First-principles data

C14 YbOs<sub>2</sub>; r2SCAN meta-GGA; average Bader volume per Yb atom 13.8 Å^3; average Bader volume per Os atom 19.3 Å^3
CrAgAu<sub>6</sub> in P4/mmm; r2SCAN meta-GGA; average Bader volume per Cr atom 11.3 Å^3; average Bader volume per Ag atom 15.3 Å^3; average Bader volume per Au atom 18.6 Å^3
Na<sub>2</sub>MgZnF<sub>6</sub> in P2<sub>1</sub>/c; r2SCAN meta-GGA; average Bader volume per Na atom 8.1 Å^3; average Bader volume per Mg atom 4.4 Å^3; average Bader volume per Zn atom 8.4 Å^3; average Bader volume per F atom 14.1 Å^3
Co2HfGe in Fm-3m; r2SCAN meta-GGA; average Bader volume per Co atom 12.9 Å^3; average Bader volume per Hf atom 12.4 Å^3; average Bader volume per Ge atom 15.6 Å^3